First-principles data

| compound | space group | case | functional | remark | reduction of the lattice thermal conductivity at 300 K [%] | added thermal resistivity at 300 K [m K/kW] |
|---|---|---|---|---|---|---|
| alpha-Ga2O3 | R-3c | N on O's site, charge +5, N relaxed off the site, like an interstitial beside a vacancy, no free-carrier scattering, 1e20 defects/cm³, averaged over directions | HSE06 (partly with r²SCAN force constants) + T-matrix and Boltzmann transport | the same calculation in r2SCAN missed its lab check on dopants that give free carriers; the defect's scattering is probably a little low | 36 | 38 |